Calculations on Pd2CuAu2 (C2/m) with DFT-r2SCAN yield a field gradient Vzz (Au) of 2.14 ×10²¹ V/m², a field gradient's asymmetry (Au) of 0.05, a quadrupole coupling size (Au) of 28.3 MHz and a highest NQR line (Au) of 14.1 MHz. Calculations on Ti4IrS8 (C2/m) with DFT-r2SCAN yield a field gradient Vzz (Ir) of -3.64 ×10²¹ V/m², a field gradient's asymmetry (Ir) of 0.95, a quadrupole coupling size (Ir) of 71.8 MHz and a highest NQR line (Ir) of 40.9 MHz. Calculations on Sr2LaMg2In2 (R-3m) with DFT-r2SCAN yield a field gradient Vzz (Sr) of 0.28 ×10²¹ V/m², a field gradient's asymmetry (Sr) of 0.00, a quadrupole coupling size (Sr) of 2.03 MHz, a highest NQR line (Sr) of 0.338 MHz, a field gradient Vzz (La) of 0.60 ×10²¹ V/m² and a field gradient's asymmetry (La) of 0.00. Calculations on Rb2Au2Se3 (C2/c) with r²SCAN+rVV10 yield a field gradient Vzz (Au) of -50.5 ×10²¹ V/m² and a field gradient's asymmetry (Au) of 0.07. With DFT-r2SCAN, we obtain for Hf2NiPtCu2Al2 (P-4m2) a field gradient Vzz (Pt) of -1.11 ×10²¹ V/m² and a field gradient's asymmetry (Pt) of 0.00. Calculations on La6Au2CN (P2_1/c) with DFT-r2SCAN yield a field gradient Vzz (Au) of 6.20 ×10²¹ V/m², a field gradient's asymmetry (Au) of 0.17, a quadrupole coupling size (Au) of 82.0 MHz and a highest NQR line (Au) of 41.2 MHz. With DFT-r2SCAN, we obtain for Rh5Ir (P4/mmm) a field gradient Vzz (Ir) of 1.45 ×10²¹ V/m², a field gradient's asymmetry (Ir) of 0.00, a quadrupole coupling size (Ir) of 28.5 MHz and a highest NQR line (Ir) of 14.3 MHz. Calculations on Ni2Ir (Cmcm) with DFT-r2SCAN yield a field gradient Vzz (Ir) of 1.71 ×10²¹ V/m², a field gradient's asymmetry (Ir) of 0.98, a quadrupole coupling size (Ir) of 33.8 MHz and a highest NQR line (Ir) of 19.4 MHz.